| formula | symmetry | system | functional | result | measured |
|---|---|---|---|---|---|
| ZrTiSe4 | P4/nbm, no. 125 | - | PBE | mass per unit volume 5.435 g/cm³; mean NN distance 2.539 Å; a 6.624 Å; unit-cell parameter c 6.336 Å; average distance from the Se site to the atoms in its nearest-neighbour shell 2.481 Å | - |
| wurtzite AlP | P63mc | - | PBEsol | mass per unit volume 2.343 g/cm³; mean NN distance 2.369 Å; a 3.866 Å; unit-cell parameter c 6.346 Å; ⟨d⟩ from the P site to its 4 NNs 2.372 Å | AlP (cubic, F-43m): density = 2.4 g/cm³ (300 K) |
| GdAgOSe | I4_1md, no. 109 | - | PBEsol | mass per unit volume 7.877 g/cm³; mean NN distance 2.344 Å; a 5.335 Å; unit-cell parameter c 10.67 Å; ⟨d⟩ from the O site to its 6 NNs 2.570 Å | - |
| cerium nickel borocarbide (CeNi2B2C) | I4/mmm, no. 139 | - | PBEsol | mass per unit volume 7.420 g/cm³; mean NN distance 1.862 Å; a 3.596 Å; unit-cell parameter c 10.08 Å; ⟨d⟩ from the Ce site to its 4 NNs 2.543 Å | a = 3.638 Å (298 K) |
| Ge2In2STe4 | Cm, no. 8 | - | r2SCAN | mass per unit volume 5.652 g/cm³; mean NN distance 2.690 Å; a 13.52 Å; lattice parameter b 5.898 Å; unit-cell parameter c 9.419 Å; β angle of the conventional unit cell 134.1 ° | - |
| VSeTe | R3m | - | PBE+D3(BJ) | mass per unit volume 6.638 g/cm³; mean NN distance 2.547 Å; a 3.420 Å; unit-cell parameter c 19.08 Å; ⟨d⟩ from the V site to its 6 NNs 2.583 Å | - |
| WMoO6 | P4/mmm, no. 123 | ordered P4/mmm structure with 33% unlike-atom pairs | PBEsol | mass per unit volume 5.694 g/cm³; mean NN distance 1.897 Å | - |
| HfSnS4 | C2/c, no. 15 | - | r2SCAN | mass per unit volume 4.803 g/cm³; mean NN distance 2.466 Å; a 10.06 Å; lattice parameter b 10.09 Å; unit-cell parameter c 12.58 Å; β angle of the conventional unit cell 112.9 ° | - |
| hcp Al | P63/mmc | - | PBEsol | mass per unit volume 2.750 g/cm³; mean NN distance 2.822 Å; a 2.822 Å; unit-cell parameter c 4.724 Å; min. NN distance for Al 2.822 Å | Al (fcc, Fm-3m): density = 2.71 g/cm³ |
| HgZnS2 | R3m | - | LDA | mass per unit volume 6.351 g/cm³; mean NN distance 2.352 Å; a 3.916 Å; unit-cell parameter c 19.50 Å; ⟨d⟩ from the S site to its 4 NNs 2.417 Å | - |
| WCoGe | P-62m, no. 189 | - | PBE | mass per unit volume 12.81 g/cm³; mean NN distance 2.429 Å; a 6.050 Å; unit-cell parameter c 3.868 Å; ⟨d⟩ from the Co site to its 12 NNs 2.671 Å | - |
| InY3Al2N6 | P3m1, no. 156 | - | PBEsol | mass per unit volume 4.814 g/cm³; mean NN distance 2.066 Å; a 3.461 Å; unit-cell parameter c 17.27 Å; ⟨d⟩ from the Y site to its 4 NNs 2.205 Å | - |